formula  space group  case  functional  result
tetragonal iron disilicide  -  +2% [001] uniaxial strain  HSEsol  lowest optical-branch frequency at the BZ center (negative for an imaginary mode) 234.1 1/cm
tetragonal CsLiCdSe2  I-4m2  -  r2SCAN  theoretical min. direct gap 2.219 eV
hexagonal ZrAgAl  P-6m2  +1.5% strain along [0001], no Poisson relaxation  r2SCAN  average distance from each atom to its closest neighbor 2.753 Å; min. Ag–1NN distance 2.599 Å; distance from Ag to its farthest first-shell neighbor 2.599 Å
AuHSe  Aem2  -  PET-OMat-S+D3(BJ) (machine-learned potential)  volume per atom 20 Å^3/atom